Computed values

formula; space group; method; incompressibility [GPa]
C₂H₄N₈O₂Rb₂; P2₁/c; r2SCAN+rVV10; 27
Hf₄NiPt; I422; r²SCAN; 151
Sr2Ga; C2/m; r2SCAN+rVV10; 20
YMgCu; C2/m; r²SCAN; 59
Sc₆FeCo₅; Immm; r²SCAN; 98
InSb₃Te₆; P2₁/m; r2SCAN+rVV10; 25
LaMnFeC₂; I-4m2; r²SCAN; 161
MgSn(AsO₄)₂; C2/m; r²SCAN; 78
CsMn₄O₈; C2/m; r2SCAN+U; 54
La₃Ag₄Sn₂; C2/m; r²SCAN; 60
Y₂Ru₃RhSi₄; P-4m2; r²SCAN; 161
Ta3P; P42/n; r²SCAN; 231